We ran DFT-PBEsol on a Cu substitutional on Cd in Cd3 Se7 Zn4 (R3) (1 out of 6) (remark: doubtful) and found that its net spin magnetization integrated over the cell is 0.341 μ_B and its highest spin moment of any atom is 0.086 μ_B.
We ran DFT-PBEsol on a W substitutional on Ta in Co2 Ta1 (Fd-3m) (1 out of 8) (remark: doubtful) and found that its net spin magnetization integrated over the cell is 4.412 μ_B.
When the neutral S self-interstitial in Mo3 S3 Te5 V1 (P1) (periodic cell with 24 atoms) is calculated with DFT (LDA) (remark: doubtful: the cells may differ in a second way, such as a distortion that only some of them made, so their differences needn't come from the stated change), the average DOS within approximately ±0.4 eV of the Fermi level is 0.347 states/eV per atom.
We ran DFT (r2SCAN) on a Sn substitutional on Al (site 1 of 3) in Al2 Cu3 Ga1 Se6 (C2) (1 out of 8) (remark: doubtful) and found that its net spin magnetization integrated over the cell is 0.333 μ_B and its highest spin moment of any atom is 0.052 μ_B.
When Co4 Mo1 Nb1 Ti6 (I4/mmm) is calculated with DFT-PBEsol, the computed bandgap is 0.00 eV.
We ran hybrid DFT (HSE06) on Mg2 Si2 Y1 (P2/m) and found that its average DOS within approximately ±0.4 eV of the Fermi level is 0.260 states/eV per atom.
We ran DD-RSH-CAM on a Cd substitutional on Al in Al1 Hf1 Li1 Pt1 (F-43m) (1 out of 8) and found that its computed maximum bandgap in the neighbourhood of the Fermi energy is 1.292 eV, its computed energy gap between occupied and unoccupied states is 0.000 eV and its highest spin moment of any atom is 0.094 μ_B.
When a neutral vacant Se site (next to 1 Cu and 3 Ti) in Cu1 In1 Se8 Ti4 (I-4m2) (periodic cell with 28 atoms) is calculated with hybrid DFT (HSE06), the average DOS within approximately ±0.4 eV of the Fermi level is 0.040 states/eV per atom, the spin polarization P close to the Fermi level is 91.84 %, the net spin magnetization integrated over the cell is 8 μ_B and the highest spin moment of any atom is 0.937 μ_B.